Calculated properties

SrLaPTe [No. 129] by HSE06+D3 -> formation energy -1.81 eV per atom
LiMn11Ge11O32(CO4) [P1], element: Mn by PBEsol+U+V -> mean U by linear response 6.70 eV, mean V to the ligands by linear response 0.88 eV, d share of the valence-band top by PBEsol+U+V 27 %